Calculated properties

* Mg2SiO4 (Pmma): r²SCAN bulk modulus 179 GPa [lab value: Mg2SiO4 (orthorhombic, Pnma): bulk modulus 128 GPa (polycrystal, 293 K)]
* CrTlTe2 (Fd-3m): r2SCAN+rVV10 bulk modulus 46 GPa
* MoMn2O4 (Fd-3m): r2SCAN+U bulk modulus 158 GPa
* SnMn3Nb12 (Fm-3): r²SCAN bulk modulus 160 GPa
* MoCrO3 (R-3): r2SCAN+U bulk modulus 214 GPa
* V9Fe10O30 (P1): r2SCAN+U bulk modulus 188 GPa
* perovskite-type VCdO3: r2SCAN+U bulk modulus 200 GPa
* Ta2ZnMgLiN5 (Cc): r²SCAN bulk modulus 115 GPa
* FeMnO2 (C2/m): r2SCAN+U bulk modulus 162 GPa
* LiSi2B (P4_2/nmc): r²SCAN bulk modulus 109 GPa
* Ga7CuRu2Fe2 (C2): r²SCAN bulk modulus 141 GPa
* HgInTe2 (R-3m): r2SCAN+rVV10 bulk modulus 54 GPa